Within HSE06, with r2SCAN's spin-orbit correction, chalcopyrite magnesium silicon arsenide is found to have a calculated band gap in the photodiode of 1.77 eV.
Mo$_{6}$ScGd$_{7}$O$_{30}$ [R-3] (temperature: 300) was studied in r2SCAN+U (remark: without scattering by spins), where its lattice thermal conductivity in its best direction at 300 K by the Boltzmann equation in r2SCAN+U equals 1.54 W/(m K), its mean lattice thermal conductivity with one isotope of each element at 300 K by the Boltzmann equation in r2SCAN+U equals 1.50 W/(m K), its lattice thermal conductivity along a at 300 K by the Boltzmann equation in r2SCAN+U equals 1.48 W/(m K), its lattice thermal conductivity along b at 300 K by the Boltzmann equation in r2SCAN+U equals 1.48 W/(m K) and its lattice thermal conductivity along c at 300 K by the Boltzmann equation in r2SCAN+U equals 1.54 W/(m K).
TiPd$_{2}$O$_{6}$ [P4$_{2}$/mnm] was studied in r2SCAN+U, where its volume equals 11 Å³/atom.
Within HSE06 hybrid DFT, CuAgSiTe$_{3}$ [Cc] is found to have a calculated band gap of 0.9 eV.
PtMgO$_{3}$ [R-3] was studied in r2SCAN meta-GGA, where its formation energy equals -1.6 eV/atom.
GeSiAs$_{2}$ [P3m1] was studied in r2SCAN+rVV10, where its volume equals 23 Å³/atom.
Within HSE06 hybrid DFT, Fe$_{5}$W$_{2}$Ta$_{3}$Li$_{3}$Ge$_{5}$ [C2] is found to have a calculated band gap of 1.1 eV.
The (111) surface of baddeleyite-type TiO2 [P21/c] was studied in r2SCAN meta-GGA, where its surface energy equals 1.1 J/m2. Experimentally, TiO2 (rutile, P42/mnm) has a mean surface energy of 2.2 J/m² (surface enthalpy).